Simulation summary

| Crystal | Symmetry | Method | ΔEf [eV/atom] |
|---|---|---|---|
| Sr3Al2Sb4 | C2/m | r²SCAN+rVV10 | -0.83 |
| Mg5Pt2Ga5 | C2/m | r²SCAN | -0.45 |
| CsRb2Tl3F6 | C2/m | r²SCAN | -2.34 |
| BaPd4CuSb2 | R-3m | r²SCAN | -0.52 |
| SrPt2In7 | I4/mmm | r²SCAN | -0.46 |
| C9H16O4 | P-1 | r²SCAN+rVV10 | -0.44 |
| Li4P2O7 | C2/c | r²SCAN | -2.54 |
| FeNiIr2 | I-4m2 | r²SCAN | -0.07 |
| Sc3Si | P42/n | r²SCAN | -0.50 |
| Bi2Cu3O8 | P21/c | r²SCAN+U | -0.80 |
| Rb2HgTeS | P21/m | r²SCAN+rVV10 | -0.93 |
| PdPt | Pmmn | r²SCAN | -0.03 |
| Rb2BaP2O7 | R32 | r²SCAN | -2.65 |
| K2Mo9S11 | R-3c | r²SCAN | -0.92 |
| CaAg2InF8 | P2/m | r²SCAN | -2.49 |
| Nd5Co21B4 | P6/mmm | r²SCAN | -0.10 |
| BaPt2SnAs | P21/m | r²SCAN | -0.88 |
| Na2CeSc2Se6 | C2/m | r²SCAN+rVV10 | -1.81 |
| Nb6PdAu | Cmmm | r²SCAN | -0.08 |
| Nb3Ni6Al2 | Im-3m | r²SCAN | -0.37 |
| RhPd2In3 | P4/mmm | r²SCAN | -0.54 |
| BaAgZn2 | R3m | r²SCAN | -0.21 |
| Sr3Co2Ge7 | Cmmm | r²SCAN | -0.31 |
| C5H7N3OS | P-1 | r²SCAN+rVV10 | -0.13 |